With WC, we obtain for ordered Cs<sub>0.25</sub>Rb<sub>0.25</sub>K<sub>0.5</sub>SrBi (space group I4mm, #107) (remark: doubtful: it includes the strain energy of another functional's geometry) a ΔE<sub>mix</sub> vs. P4mm RbKSr<sub>2</sub>Bi<sub>2</sub> and P4mm CsKSr<sub>2</sub>Bi<sub>2</sub> of 0.204 meV/atom.